Computed values

According to transition-state theory on HSE06-D3(BJ)//r2SCAN+rVV10, the reaction O-H* + LaCp3 → O-La(C5H5)2* + CpH (LaCp3 = tris(cyclopentadienyl)lanthanum) at a full inhibitor layer of (dimethylamino)trimethylsilane (bound by SiMe3(NMe2) + H* → SiC3H9* + C2H7N; 2.5 per nm²), less one molecule per cell, on amorphous HfO2 surface with an OH density of 6.7 nm⁻² (1.19 nm² cell, gas at 10 Pa) (remark: not checked against measurements; one patch of a glass that a learned potential made; with estimated vibrations) has an activation energy of the reaction from the adsorbed state, from the local Arrhenius slope at 250 °C of 1.19 eV, a lg(k/s⁻¹) for the reaction starting from the adsorbed state, 250 °C of 1.6, a log10(k_rev/s⁻¹) at 250 °C of 7.1 and a log10 of the reactive sticking coefficient at 250 °C of -3.5.